formula	system	method	remark	shortest distance from the molecule's O to the surface's Cu [Å]	shortest distance from the molecule's O to the surface's H [Å]	shortest distance from the molecule's H to the surface's O [Å]	net Bader charge of the adsorbed molecule [e]
bare Cu(111)	H2O adsorbed on a full inhibitor layer of octylphosphonic acid (bound by OctPO3H2 → PC8H18O3* + ½ H2; 5.4 per nm²), 1.48 nm² cell	r²SCAN+rVV10	includes a rearrangement of the surface	2.08	1.68	1.83	0.04